Simulation summary

* Mo0.125W0.875O3 [P21/c], random alloy: r²SCAN enthalpy of formation -2.28 eV atom⁻¹
* Zn0.875Cu0.125WO4 [P2/c], chemically disordered alloy: r²SCAN enthalpy of formation -2.10 eV atom⁻¹
* CaFe2(P2O7)2 [P-1]: r2SCAN+U enthalpy of formation -2.48 eV atom⁻¹
* PdTe0.25Sb0.75 [P63/mmc], chemically disordered alloy: r²SCAN enthalpy of formation -0.41 eV atom⁻¹